Within MACE-MPA-0 (machine-learned potential), GdMnRuGe2 (space group I-4m2) (remark: not the ground state) is found to have a shear modulus (Hill average) of 56.74 GPa, a Young's modulus (Hill average) of 148.1 GPa, an elastic constant C11 of 171.5 GPa, an elastic constant C12 of 101.4 GPa, an elastic constant C13 of 102.0 GPa and an elastic constant C33 of 188.4 GPa.
triclinic C4H9NO2Se (space group P-1) (at 1.5 gigapascals) was studied in LDA (remark: doubtful), where its hole mass (harmonic mean over directions) equals 2.165 m_e.
trigonal In2Ga3Al3As8 (space group P3m1) was studied in PBEsol, where its volume equals 24.1 Å³/atom.
Within PBEsol, trigonal InGa5P2Sb4 (space group P3m1) is found to have a formation energy of -0.10 eV/atom.
Within HSE06, BaCu2O2 (space group I41/amd) is found to have a theoretical band gap of 2.68 eV.
tetragonal ZrNiPdSi2 (space group I-4m2) was studied in r2SCAN+rVV10, where its density of states within about 0.2 eV of the Fermi level equals 0.561 states/eV per atom.
Within HSE06, trigonal Sc9Al3N2 (space group P-3m1) (at 12 gigapascals) is found to have a theoretical band gap of 0.00 eV.
Within PBEsol, rhombohedral MgVN2 (space group R-3m) (opposite spins on successive (10-11) layers) is found to have a theoretical band gap of 0.00 eV.
trigonal Li7Au2 (space group P-31m) was studied in MACE-MPA-0 (machine-learned potential), where its shear modulus (Hill average) equals 6.40 GPa, its Young's modulus (Hill average) equals 17.85 GPa, its elastic constant C11 equals 43.45 GPa, its elastic constant C12 equals 22.76 GPa, its elastic constant C13 equals 14.74 GPa and its elastic constant C33 equals 61.67 GPa.
Within r2SCAN, NaRhS2 (space group P-3m1) is found to have a hole mass (harmonic mean over directions) of 1.350 m_e, a shear modulus (Hill average) of 41.34 GPa, a Young's modulus (Hill average) of 104.9 GPa, an elastic constant C11 of 161.1 GPa and an elastic constant C12 of 56.39 GPa.
tetragonal Ce2Se2BrCl (space group P-4m2) (+1% [001] uniaxial strain) was studied in OFR2, where its theoretical band gap equals 0.00 eV.
MgTlAlTe4 (space group I-4) (on the lattice of MgInAlTe4) was studied in PBEsol, where its bulk modulus equals 28 GPa.
Within PBEsol, tetragonal Fe7Ni (space group I4/mmm) is found to have a formation energy of 0.04 eV/atom.
Within r2SCAN+rVV10, cubic ScIrCoGe (space group F-43m) is found to have a density of states within about 0.2 eV of the Fermi level of 0.291 states/eV per atom, a mean Fermi velocity of 5.255 10⁵ m/s, a spin polarisation near the Fermi level of 80.87 % and a largest spin moment on one atom of 1.296 μB.
A15 triniobium germanide (space group Pm-3n) was studied in PBEsol, where its density of states within about 0.2 eV of the Fermi level equals 1.403 states/eV per atom.
chalcopyrite AISe (+2.4% [001] uniaxial strain) was studied in evGW0@r2SCAN, where its theoretical smallest direct gap equals 0.719 eV and its median energy of the optical transitions equals 4.650 eV. As measured, unstrained AgInSe2 (chalcopyrite, I-42d) has a band gap of 1.24 eV (direct).
RuAl2 (space group Fddd) (+1.2% uniaxial strain along [010]) was studied in PBEsol, where its volume equals 13.8 Å³/atom.
monoclinic IrRhPt4Al8 (space group P2/m) was studied in PBEsol, where its bulk modulus equals 178 GPa.
KLaSSe (space group R3m) was studied in PBEsol, where its formation energy equals -1.86 eV/atom.
monoclinic AgInOS (space group P21/c) was studied in HSE03, where its onset of strong absorption (10 per μm) equals 2.857 eV, its reflectance at 589 nm equals 21.42 %, its refractive index at 589 nm equals 2.681, its extinction coefficient at 589 nm equals 0.314, its refractive index at 193 nm equals 1.886 and its extinction coefficient at 193 nm equals 1.531.
Lu4SnSiS2 (space group I-4m2) (on the lattice of Y4SnSiS2) was studied in HSE06, where its density of states within about 0.2 eV of the Fermi level equals 0.095 states/eV per atom.
Within PBEsol, orthorhombic Au3AgIn3Sb2 (space group C2221) is found to have a density of states within about 0.4 eV of the Fermi level of 0.348 states/eV per atom.
Within HSE06, monoclinic Sn5Si4C3 (space group Pm) (with the lattice vectors of Ge5Si4C3) is found to have a theoretical band gap of 0.00 eV.
Within PBEsol, rhombohedral Hf2Zr5C3N4 (space group R3m) is found to have a volume of 12.1 Å³/atom.
tetragonal CaPb4S5 (space group I4/m) was studied in PET-OMat-S (machine-learned potential), where its elastic constant C44 equals 17.69 GPa, its Poisson's ratio (Hill average) equals 0.274, its longitudinal speed of sound in a polycrystal equals 3.747 km/s, its transverse speed of sound in a polycrystal equals 2.090 km/s and its elastic Debye temperature equals 232.5 K.
tetragonal MgHg2ZnTe4 (space group I-4) was studied in PBEsol (remark: without LO-TO splitting), where its highest zone-center phonon frequency equals 255 cm-1.
tetragonal MnFe4Co4Ni (space group P4mm) (-3% [110] uniaxial strain) was studied in PBEsol, where its net magnetic moment equals 1.44 μB/atom.
orthorhombic Ta6MoW4Ir (space group Imm2) was studied in HISS, where its volume equals 16.5 Å³/atom.
tetragonal Ti4Ru (space group I4/m) was studied in SevenNet-0 (machine-learned potential), where its bulk modulus equals 132 GPa.
rhombohedral K3RbPbP2 (space group R3m) was studied in PET-MAD-S 1.6 (machine-learned potential) (remark: without LO-TO splitting), where its highest zone-center phonon frequency equals 219 cm-1.
Within r2SCAN, TaRh5 (space group Cmmm) is found to have a bulk modulus of 276 GPa.
Within PET-MAD-S 1.6 (machine-learned potential), hexagonal ScSeF (space group P63mc) is found to have a volume of 17.7 Å³/atom.